First-principles data

Ca2SrHf2O7 (space group I4/mmm); PET-MAD-S 1.6 (machine-learned potential); lowest optical phonon at the zone centre (negative if imaginary) -98.00 cm⁻¹
Mg6GeO8 (space group Fm-3m), at 12 gigapascals; evGW0@r2SCAN; theoretical band gap 8.04 eV
Si4GeSn3 (space group Pmm2), -0.8% biaxial strain in the (010) plane; r²SCAN (remark: without LO-TO splitting); highest zone-center phonon frequency 431 cm⁻¹
PtAgCu2 (space group P4mm), same cell size and shape as NiAgCu2; HSE06; theoretical band gap 0.00 eV